DFT results

Within hybrid DFT (HSE06), Ag4 Cu1 In3 (No. 187) (remark: doubtful) is found to have a mean density of states in a window of roughly ±0.2 eV centred on E$_F$ of 0.327 states/eV per atom.
B4 Ti1 Y1 (No. 71) was studied in HISS, where its mean density of states in a window of roughly ±0.2 eV centred on E$_F$ equals 0.173 states/eV per atom.
Ca1 Cu2 Ga3 (No. 191) was studied in hybrid DFT (HSE06), where its mean density of states in a window of roughly ±0.2 eV centred on E$_F$ equals 0.247 states/eV per atom.
Within optB86b-vdW+SOC, O5 Ru1 W1 (No. 38) is found to have a mean density of states in a window of roughly ±0.2 eV centred on E$_F$ of 0.251 states/eV per atom.
Ga1 Mg1 Pt6 (No. 123) was studied in DFT (r2SCAN), where its mean density of states in a window of roughly ±0.2 eV centred on E$_F$ equals 0.669 states/eV per atom.
Co1 In1 Sc2 (No. 123) (under biaxial strain of -0.5% in the (100) plane) was studied in hybrid DFT (HSE06), where its mean density of states in a window of roughly ±0.2 eV centred on E$_F$ equals 0.367 states/eV per atom, its spin polarization near the Fermi level equals -4.60 %, its highest spin magnetic moment among all atomic sites equals 1.821 Bohr magnetons, its strain energy E$_s$ equals 0.283 meV per atom and its average in-plane stress (tensile positive) equals -0.534 GPa.
Within TM, TaNiSi (F-43m) is found to have a mean density of states in a window of roughly ±0.2 eV centred on E$_F$ of 0.705 states/eV per atom and a mean magnitude of the group velocity on the Fermi surface of 3.933 10⁵ m/s.
C15 NbCr$_2$ (-1.2% strain applied along the [110] axis) was studied in AM05, where its mean density of states in a window of roughly ±0.2 eV centred on E$_F$ equals 1.172 states/eV per atom.
P2 Ti2 Y1 Zr1 (No. 107) (constrained to the ScZrTi$_2$P$_2$ lattice) was studied in DFT (PBEsol), where its mean density of states in a window of roughly ±0.2 eV centred on E$_F$ equals 0.698 states/eV per atom.
Ga1 Ti2 (No. 189) was studied in DFT-LDA, where its mean density of states in a window of roughly ±0.2 eV centred on E$_F$ equals 0.801 states/eV per atom.
Within PBEsol+SOC, Ni1 Pt1 Ru4 (No. 65) (constrained to the Fe$_4$PtNi lattice) is found to have a mean density of states in a window of roughly ±0.2 eV centred on E$_F$ of 0.845 states/eV per atom.
Ba1 Ga1 Ni1 (No. 187) was studied in hybrid DFT (HSE06), where its mean density of states in a window of roughly ±0.2 eV centred on E$_F$ equals 0.847 states/eV per atom and its mean magnitude of the group velocity on the Fermi surface equals 3.618 10⁵ m/s.